Calculated properties

gaseous IF3, name: iodine trifluoride by ωB97M-V without VV10//ωB97X-D3(BJ) → dipole moment 2.14 D
α-cristobalite SiO<sub>2</sub>(101) with 4.9 single Si-OH groups per nm², reaction O-Hf(NEtMe)3* + H2Se → O-Hf(NEtMe)2(SeH)* + HNEtMe (co-reactant's ligand exchange; following O-H* + Hf(NEtMe)4 → O-Hf(NEtMe)3* + HNEtMe; the grafted Hf is bonded to one O and one OH of the surface), 1.63 nm² cell by transition-state theory on HSE06-D3(BJ)//r²SCAN+rVV10 (remark: r2SCAN+rVV10 missed its lab check on barriers; a lower path may exist) → log10 of the rate in s⁻¹ per unoccupied site for gas-phase reactant at 1 Torr crossing the barrier at 100 °C -0.4, log10 of the rate in s⁻¹ per unoccupied site for gas-phase reactant at 1 Torr crossing the barrier at 200 °C 0.1, log10 of the rate in s⁻¹ per unoccupied site for gas-phase reactant at 1 Torr crossing the barrier at 300 °C 0.5, log10 of the rate in s⁻¹ per unoccupied site for gas-phase reactant at 1 Torr crossing the barrier at 400 °C 0.7, base-10 logarithm of the rate constant (s⁻¹) at 100 °C, with the adsorbed state as the initial state 3.8, base-10 logarithm of the rate constant (s⁻¹) at 200 °C, with the adsorbed state as the initial state 5.6
AlH(CH<sub>3</sub>)<sub>2</sub> on the Al/Ir-terminated (110) surface of IrAl by optB88-vdW//rev-vdW-DF2 (remark: the same calculation in rev-vdW-DF2 missed its lab check on binding energies; a bond is so stretched that an adsorbate may be little more than its pieces) → G<sub>ads</sub> (harmonic), 10 Pa, 200 °C -1.49 eV, G<sub>ads</sub> (harmonic), 10 Pa, 300 °C -1.24 eV, G<sub>ads</sub> (harmonic), 10 Pa, 400 °C -0.99 eV
InGaZnO<sub>4</sub> quenched into the amorphous state at 3 K ps⁻¹, O atom (neighbours Ga at 1.80 Å (which has 4 O), Ga at 1.85 Å (4 O), In at 2.16 Å (6 O); 3.65 Å from the defect) at an O vacancy holding one H (charge +1; as H on metal; the missing O was bonded to 1 In, 1 Ga and 2 Zn; nearest metals Zn at 1.8 Å, In at 2.2 Å, Zn at 2.3 Å, Zn at 3.0 Å and Ga at 3.1 Å) by LAK ΔSCF on r²SCAN geometries (remark: not checked against measurements; a learned potential made the glass; without the cell's charged background, about 0.2 eV higher per unit of positive charge) → O 1s binding energy relative to the average for oxygen in the defect-free film 0.02 eV
the gas-phase ion-pair formation e⁻ + ZrF4(thf) → ZrF3(thf)⁺ + F⁻ + e⁻, thf: tetrahydrofuran by B2GP-PLYP-D3(BJ)//ωB97X-D3(BJ) (remark: not checked against measurements) → thermodynamic threshold energy at 0 K 8.87 eV
aqueous cleavage of the B-O bond of B(OH)2-OPO(OH)2 (a cluster model of borophosphosilicate glass) by water, 3 further explicit waters, in pure water, associative path by ωB97M-V/SMD//B3LYP-D4 (remark: this method missed its lab check) → Gibbs energy change ΔG for forming the prereaction complex from the separated reactants at 25 °C -10.3 kJ/mol, Gibbs free energy of the first transition state (B-O bond formation) relative to the separated reactants at 25 °C 10.4 kJ/mol, free-energy difference at 25 °C (first intermediate, an adduct, minus separated reactants) 2.2 kJ/mol, ΔG(separated reactants → adduct Int2) at 25 °C 5.4 kJ/mol, relative Gibbs energy of TS3 (B-O scission, 25 °C, separated reactants = 0) 7.2 kJ/mol, Gibbs free energy of the product complex relative to the separated reactants at 25 °C -24.9 kJ/mol
gas-phase ion-pair formation e⁻ + GeH3(iBu) → GeH2(iBu)⁺ + H⁻ + e⁻ by ωB97M-V//ωB97X-D3(BJ) (remark: not checked against measurements) → thermodynamic threshold energy at 0 K 9.62 eV
Si(100)-(2×1):H with H–Si–Si–H dimers, Cl atom (in AlCl2; bonded to Al; one of 2 alike) of the adsorbed product of the step Si-H* + AlCl3 → Si-AlCl2* + HCl, coverage 0.85 per nm² by r²SCAN ΔSCF on r²SCAN+rVV10 geometries (remark: its lab check passed, but had no case like this; the product may have lower forms) → Cl 2p3/2 binding energy (referenced to the vacuum level of the adsorbate-free surface, calibrated to one measured line) 204.25 eV
fluorinated (10-10)-oriented wurtzite ZnO, fluorine areal density 11.9×10¹⁴ cm⁻², top Zn atom (originally bonded to 4 F and 1 O) carrying 1 NMe2 (the surface has 1 F fewer), 1.34 nm² cell by r²SCAN+rVV10 (remark: the surface is metastable, as it has a lower form) → Bader charge q of the zinc atom 1.28 e, sum of the Bader charges of the ligands -0.41 e, outward atomic displacement of Zn -0.16 Å, smallest bond length linking the zinc atom to the surface 1.89 Å, number of bonds anchoring the zinc atom to the surface that remain 3
rock salt AlN with Ca on 16.7% of the cation sites and Zr on 16.7% of the cation sites, stress-free, one quasi-random Al32Ca8Zr8N48 cell by DFT (LDA) (remark: the same calculation in r2SCAN+rVV10 missed its lab check) → ΔE vs. wurtzite (B4) 130.1 meV per formula unit
amorphous Si3N4 with 4.3 NH2 and 4.3 NH per nm², reaction N-H* + HfI4 → N-HfI3* + HI at a full inhibitor layer of acetic acid (bound by AcOH + NH2* → C2H3O2* + NH3; 4.3 per nm²), 1.16 nm² cell, gas at 10 Pa by transition-state theory on rev-vdW-DF2//r²SCAN+rVV10 (remark: not checked against measurements; its edge-sharing tetrahedra may be unusually reactive; one patch of a glass that a learned potential made; the slab has a lower form; with estimated vibrations) → Arrhenius E<sub>a</sub> of the reaction from the adsorbed state at 250 °C 1.72 eV, log10 of the surface reaction rate constant relative to the adsorbed state, k in s⁻¹, T = 250 °C -3.5, log10 k<sub>r</sub> (reverse reaction, k<sub>r</sub> in s⁻¹) at 250 °C 8.4, log10 of the reaction probability at 250 °C -12.3
NH<sub>2</sub>/H-terminated AlN(10-10) (one NH<sub>2</sub> on each surface Al, one H on each surface N), band of the symmetric C-H stretch of CH3 bonded to N (one mode per cell) at the reacting site after the step N-H* + Hf(NEtMe)4 → N-Hf(NEtMe)3* + HNEtMe, 0.9 nm² cell by DFT-PBEsol (remark: not checked against measurements; the product may have lower forms) → surface-normal component of the infrared intensity per cell 3.9 km/mol
hydrogenated amorphous Si network (H<sub>12</sub>Si<sub>108</sub>) in which 10% of the atoms are H, one NH3 molecule, at one cell's bottleneck, in a ring of 12 Si atoms, centred 2.25 Å from the nearest atom of the undisturbed glass, closest contact H to H 1.79 Å by rev-vdW-DF2 on r²SCAN+rVV10 geometries (remark: not checked against measurements; a learned potential made the glass; bonds of the glass change; for the intact gas, which may also react with the glass; another electronic state may be lower; a lower path may be missing; counted from a lower form of the glass) → diffusion activation energy E<sub>D</sub> (maximum along the most favourable pathway through the glass, measured from the most stable site) 3.53 eV
rhombohedral FOY, ruthenium on the yttrium site by G0W0 from r²SCAN + r²SCAN relaxation energies (remark: less sure for a partly filled d or f shell; the host's gap may be too narrow; not converged with the cell's size; not checked against measurements) → charge-state transition level (+2/+1) referenced to the VBM 2.43 eV, charge-state transition level (−2/−3) referenced to the VBM 5.87 eV
CH2OH adsorbed on Rh(111) by r²SCAN+rVV10//rev-vdW-DF2 (remark: the same calculation in rev-vdW-DF2 missed its lab check; the slab's lower magnetic state isn't used) → formation energy taking CH<sub>4</sub>(g), H<sub>2</sub>O(g) and H<sub>2</sub>(g) as reference states 0.87 eV
chlorine–manganese neutral-atom pair in isolation, lowest electronic state found, relative to the separate atoms by scalar-relativistic Hartree-Fock (remark: not checked against measurements) → E<sub>int</sub> at R = 1.1 Å 48.53 eV, E<sub>int</sub> at R = 1.2 Å 32.60 eV, E<sub>int</sub> at R = 1.3 Å 21.92 eV, E<sub>int</sub> at R = 1.4 Å 14.50 eV, E<sub>int</sub> at R = 1.5 Å 9.094 eV, E<sub>int</sub> at R = 1.6 Å 4.798 eV
NH* → H* + N* on Ir(211) by rev-vdW-DF2 (remark: this method missed its lab check) → forward activation barrier from the adsorbed reactant 1.17 eV
gas-phase reaction Cu(hfac)2 → Cu(CF3C(O)CHCO)(hfac) + CF3, hfac: hexafluoroacetylacetonate by ωB97M(2)//PBE0-D3(BJ) (remark: not checked against measurements) → ΔH<sub>rxn</sub> at 298 K 270.5 kJ/mol
O/Ge(100), coverage 9.4 O nm⁻², adsorbed on the clean p(2×2) buckled-dimer reconstruction, removal of one surface atom as Ge(g), 1.28 nm² cell by rev-vdW-DF2//r²SCAN+rVV10 (remark: not checked against measurements; a rebuilt layer, which a real surface needn't reach; an upper bound) → lowest removal energy found among the sites, with any ligands supplied by the surface 4.49 eV
orthorhombic B<sub>6</sub>C<sub>3</sub>Nb<sub>7</sub> (No. 65), r2SCAN structure, axes a < c < b by PBEsol + Boltzmann transport with a constant mean free path (remark: the same calculation in r2SCAN missed its lab check; so anisotropic that a polycrystal's value can lie far from the mean) → normal Hall coefficient at 295 K (low field along a, negative for n-type conduction) -4.79 ×10⁻¹⁰ m³/C, weak-field ordinary Hall coefficient at 295 K with the magnetic field along the b axis -5.21 ×10⁻¹⁰ m³/C, ordinary Hall resistivity per unit field ρ<sub>H</sub>/B at 295 K for weak B along c (negative for electron-like conduction) -3.60 ×10⁻¹⁰ m³/C, directional mean of the ordinary Hall coefficient for ω<sub>cτ</sub> ≪ 1 at 295 K (R<sub>H</sub> < 0 for electrons) -4.54 ×10⁻¹⁰ m³/C
gas-phase reaction As(OEt)3 + NH3 → As(NH2)(OEt)2 + EtOH by PBE0-D3(BJ) → absolute wavenumber of the transition state's imaginary normal mode 569 cm^-1, TS N-H bond distance (cleaving bond) 1.139 Å, TS As-O bond distance (cleaving bond) 2.274 Å, forming O-H bond length in the transition state 1.380 Å, forming As-N bond length in the transition state 1.969 Å
zinc blende GaN doped with Ti on 12.5% of cation sites, charge-compensated by cation vacancies on 4.17% of cation sites, stress-free, one quasi-random Ga40Ti6N48 cell by DFT (r2SCAN) (remark: not checked against measurements) → lattice constant a 4.514 Å
MoSi<sub>2</sub>, (3 2 -1) surface, C11b structure, unreconstructed, vicinal to (110), second lowest-energy edge termination in PBEsol at midway chemical potentials, whose least coordinated atom is Si with 5 neighbours, with 1 more Si atom per period than the crystal and its terraces would have by r²SCAN+rVV10 on rescaled PBEsol geometries (remark: not checked against measurements) → γ<sub>surf</sub> (chemical potentials midway between the pure elements' limits) 2.82 J/m²
a-Al<sub>2</sub>O<sub>3</sub> (7.2 OH/nm²), C atom (in C6H19AlN3; bonded to 3 H and N; C-N 1.48 Å; one of 2 alike) of reacted Al(NMe2)3 (turned into C6H19AlN3 (with H from the slab, on Al and O)), coverage 0.90 per nm² by PBEsol ΔSCF on r²SCAN+rVV10 geometries (remark: its lab check passed, but had no case like this; one small patch, and a learned potential made the glass; the surface is metastable, as it has a lower form; other products may be lower) → C 1s binding energy (referenced to the vacuum level of the adsorbate-free surface, calibrated to one measured line) 291.74 eV
gaseous GeMe2Cl⁻, singlet, anion of: chlorodimethylgermanium by ωB97X-D3(BJ) → Hirshfeld atomic charge of Ge -0.07 e, stockholder (Hirshfeld) charge on each methyl ligand -0.27 e, Hirshfeld atomic charge of Cl -0.40 e
gas-phase reaction HfCp2Cl2 + HOSiH2OSiH2OH → Hf(OSiH2OSiH2OH)CpCl2 + CpH, second reactant: a molecular model of a pair of neighbouring silanols; surface modeled: silica by ωB97M-V//ωB97X-D3(BJ) (remark: not checked against measurements) → heat of reaction ΔH at 298 K -31.4 kJ/mol, Gibbs free energy change for the reaction at 100 °C and 1 bar -29.4 kJ/mol, Gibbs free energy change for the reaction at 200 °C and 1 bar -27.8 kJ/mol, Gibbs free energy change for the reaction at 300 °C and 1 bar -25.9 kJ/mol, Gibbs free energy change for the reaction at 400 °C and 1 bar -23.9 kJ/mol
amorphous In-Ga-Zn oxide (In:Ga:Zn = 4:2:3), Zn atom (bonded to 4 O; 3.09 Å from the defect) at an O vacancy (charge +2; the missing O was bonded to 2 In and 1 Zn; nearest metals Zn at 2.0 Å, In at 2.4 Å, In at 2.6 Å, In at 3.1 Å and Zn at 3.1 Å) by DFT (r2SCAN) (remark: such values missed their lab check; a learned potential made the glass) → electric quadrupole interaction constant C_Q(⁶⁷Zn) 31.3 MHz, quadrupole asymmetry parameter η 0.60
the gas-phase dissociative electron attachment e⁻ + GaMe2(OiPr) → GaMe2 + OiPr⁻ by r²SCAN-D4//ωB97X-D3(BJ) (remark: not checked against measurements) → thermodynamic threshold energy at 0 K 2.27 eV
polar orthorhombic (Pca21) Hf0.5Zr0.5O2 with In on 12.5% of the cation sites and compensating vacancies on 3.12% of the O sites, stress-free, one quasi-random Hf14Zr14In4O62 cell, uniform polarization reversal through the tetragonal structure by DFT-PBEsol (remark: the same calculation in r2SCAN+rVV10 missed its lab check; the tetragonal structure is distorted; real films switch at far lower fields) → intrinsic coercive field from the maximum slope of the switching path, forward 6.5 MV/cm, E<sub>c</sub> (intrinsic, max. path slope, backward) 5.7 MV/cm
•Ge≡Ge3 defect near the GeO<sub>2</sub>/Ge(001) interface, 0.9 Å into the Ge from interface 1, total charge 0, reaction: Ge• + H2 → Ge-H + H by LC-ωPBE (remark: one path at one site in one model; not checked against measurements) → forward energy barrier 1.29 eV, reverse barrier 0.10 eV, energy of the final state relative to the initial state 1.18 eV
Si-terminated HfSi(210) slab with SiHCl adsorbed (bulk axes b < c < a) by rev-vdW-DF2 → nearest-neighbor distance from adsorbate Si to surface Si 2.45 Å, closest Si(ads)–Hf(surf) contact 2.61 Å, closest Cl(ads)–Hf(surf) contact 2.57 Å, intramolecular Si–H bond length of the adsorbed species 1.50 Å, intramolecular Si–Cl bond length of the adsorbed species 2.33 Å
the reaction SiF3* → SiF2* + F* on Si-terminated CoSi2(111) by harmonic transition-state theory on RPBE//rev-vdW-DF2 → log10(k<sub>1</sub>/s⁻¹), forward step, T = 200 °C 5.2, log10(k<sub>1</sub>/s⁻¹), forward step, T = 300 °C 6.5, log10(k<sub>1</sub>/s⁻¹), forward step, T = 400 °C 7.4, log10 of the backward rate constant in site⁻¹ s⁻¹ at 300 °C and unit coverages 10.8